PET-OMat-S (machine-learned potential) gives the magnesium cadmium mercury selenide MgCdHg<sub>2</sub>Se<sub>4</sub> (space group P3m1) (P3m1 order with 30% unlike pairs) an elastic Debye temperature of 170.8 K.
DFT-PBEsol gives the Mg-Ti-Au compound MgTiAu<sub>4</sub> (space group Cmmm) an elastic Debye temperature of 235.5 K.
DFT-r2SCAN predicts that CdMg<sub>4</sub>S<sub>3</sub>Te<sub>2</sub> (space group Imm2) has an elastic Debye temperature of 246.0 K.
DFT-PBEsol predicts that CaLa<sub>2</sub>SiO<sub>6</sub> (space group R-3) has an elastic Debye temperature of 443.1 K.
DFT-HSE06 predicts that LiIrSi<sub>2</sub>O<sub>6</sub> (space group R3) has an elastic Debye temperature of 635.5 K.
DFT-r2SCAN predicts that TiGeO4 (space group Cmmm) (on the lattice of SnGeO4) has an elastic Debye temperature of 730.0 K.
DFT-HSE06 gives the Cr-Rh compound CrRh<sub>2</sub> (space group I4/mmm) an elastic Debye temperature of 517.7 K.
DFT-PBEsol gives Fr<sub>3</sub>HF<sub>2</sub> (space group P-3m1) an elastic Debye temperature of 125.8 K.
DFT-PBEsol gives PbBiAsSe<sub>5</sub> (space group P-1) an elastic Debye temperature of 160.4 K.
PET-OMAD-S (machine-learned potential) gives Ga<sub>2</sub>Al<sub>4</sub>N<sub>3</sub>P<sub>3</sub> (space group Cm) an elastic Debye temperature of 560.5 K.
DFT-HSE06 gives CeNF (space group R-3m) an elastic Debye temperature of 417.4 K.
DFT-PBEsol gives wurtzite BeTe (space group P63mc) an elastic Debye temperature of 329.9 K.
DFT-r2SCAN gives the Ba-Au compound BaAu<sub>2</sub> (space group P6/mmm) an elastic Debye temperature of 144.0 K.
DFT-PBEsol gives SrCaTeO<sub>5</sub> (space group Cm) an elastic Debye temperature of 309.9 K.
DFT-PBEsol predicts that K5AgO2Po (space group P4/mmm) has an elastic Debye temperature of 191.9 K.
GFN1-xTB (tight binding) gives B<sub>4</sub>NP<sub>2</sub>As (space group Pmm2) an elastic Debye temperature of 886.9 K.
DFT-PBEsol predicts that Ta (space group Cccm) has an elastic Debye temperature of 254.1 K. Measurements on Ta (Im-3m) find a Debye temperature of 230 K (approximate value).
DFT-r2SCAN predicts that the palladium tin sulfide PdSnS (space group Pca2<sub>1</sub>) has an elastic Debye temperature of 325.4 K.
DFT-r2SCAN predicts that the Ti-Ni compound TiNi<sub>3</sub> (space group Pmmn) has an elastic Debye temperature of 479.1 K.
DFT-r2SCAN gives the Fe-Al-Ga compound Fe<sub>2</sub>Al<sub>3</sub>Ga (space group C2) (on the lattice of Ru2Al3Ga) an elastic Debye temperature of 504.7 K.
DFT-r2SCAN predicts that the potassium iridium selenide KIrSe<sub>2</sub> (space group R-3m) has an elastic Debye temperature of 263.5 K.
DFT-PBEsol predicts that Ti3Nb3Pt2 (space group Pmm2) has an elastic Debye temperature of 401.9 K.
DFT-PBEsol predicts that ScNi<sub>2</sub>B<sub>2</sub>C (space group I4/mmm) has an elastic Debye temperature of 572.7 K.
DFT-PBEsol gives the scandium iridium cobalt germanide ScIrCoGe (space group F-43m) an elastic Debye temperature of 330.0 K.